Computed values

InGaZnO4 in a low-density amorphous state at 5.53 g/cm³, O atom (bonded to 1 In, 2 Ga and 1 Zn at 1.94 to 2.23 Å), quenched structure 2, no defects
functional: r2SCAN with semicore states
remark: such values missed their lab check; a learned potential made the glass
¹⁷O quadrupole coupling constant (C_Q): -3.12 MHz